| compound | symmetry | case | method | remark | result |
|---|---|---|---|---|---|
| LaCo2P | Cmmm | spins ferromagnetic | optB88-vdW | - | near-Fermi-level density of states (DOS, window half-width ≈ 0.4 eV) 0.812 states/eV per atom; spin polarisation near the Fermi level 4.24 %; maximum local spin moment 0.169 μB |
| Ta2Sn2S7Se | P3m1 | - | HSE06+D3(BJ) | - | near-Fermi-level density of states (DOS, window half-width ≈ 0.4 eV) 0.235 states/eV per atom |
| Cu9In2Ge | P4/mmm, #123 | +2% (110) biaxial strain, out-of-plane dimension fixed | DFT-LDA | - | near-Fermi-level density of states (DOS, window half-width ≈ 0.4 eV) 0.306 states/eV per atom; E_strain 10.42 meV atom⁻¹; mean in-plane stress (negative in compression) 6.230 GPa |
| Ta2CoIrGe2 | Pmc2_1, #26 | +1.2% (100) biaxial strain | DFT (PBEsol) | doubtful: the average over energy may be far from the value at the Fermi level itself, and can even change the other way | near-Fermi-level density of states (DOS, window half-width ≈ 0.4 eV) 0.441 states/eV per atom |
| VCo3 | P6_3/mmc, #194 | -2% (10-10) biaxial strain | HISS | - | near-Fermi-level density of states (DOS, window half-width ≈ 0.4 eV) 0.273 states/eV per atom |
| BaNbAs2O8 | P-3m1 | - | MS-B86bl | - | near-Fermi-level density of states (DOS, window half-width ≈ 0.4 eV) 0.287 states/eV per atom |
| Hf5PbSe8 | C2/m, #12 | - | rVV10 | - | near-Fermi-level density of states (DOS, window half-width ≈ 0.4 eV) 0.490 states/eV per atom |
| NbW2MoS8 | Pmm2, #25 | under +1.2% shear between [001] and [100] | rev-vdW-DF2 | - | near-Fermi-level density of states (DOS, window half-width ≈ 0.4 eV) 0.297 states/eV per atom; E_strain 0.662 meV atom⁻¹; shear stress component 0.989 GPa |
| CdSiAs2 | Ama2, #40 | - | HSE06 hybrid DFT | - | near-Fermi-level density of states (DOS, window half-width ≈ 0.4 eV) 0.084 states/eV per atom |
| VPt4S3Se7 | P3m1, #156 | - | DFT-LDA | - | near-Fermi-level density of states (DOS, window half-width ≈ 0.4 eV) 0.332 states/eV per atom; spin polarisation near the Fermi level 39.96 %; maximum local spin moment 1.235 μB |
| Ta2WVS8 | Imm2, #44 | - | TM | - | near-Fermi-level density of states (DOS, window half-width ≈ 0.4 eV) 0.538 states/eV per atom |
| CoNi7B4 | Cmm2, #35 | - | optB86b-vdW | - | near-Fermi-level density of states (DOS, window half-width ≈ 0.4 eV) 0.727 states/eV per atom; spin polarisation near the Fermi level -7.60 %; maximum local spin moment 0.500 μB |
| TaMoRh2 | P4/mmm, #123 | - | r2SCAN meta-GGA | - | near-Fermi-level density of states (DOS, window half-width ≈ 0.4 eV) 0.680 states/eV per atom |
| LaCr4Se8 | R-3m, #166 | nonmagnetic calculation | DFT (PBEsol) | - | near-Fermi-level density of states (DOS, window half-width ≈ 0.4 eV) 1.538 states/eV per atom; energy difference ΔE relative to the ferromagnetically initialised solution 787.9 meV per Cr atom |
| Sr8AuN4 | R-3m, #166 | under +2.4% shear between [11-20] and [0001] | r2SCAN meta-GGA | - | near-Fermi-level density of states (DOS, window half-width ≈ 0.4 eV) 0.239 states/eV per atom; E_strain 0.473 meV atom⁻¹; shear stress component 0.202 GPa |
| In3B5N5As3 | P3m1 | - | r²SCAN+rVV10 | - | near-Fermi-level density of states (DOS, window half-width ≈ 0.4 eV) 0.302 states/eV per atom |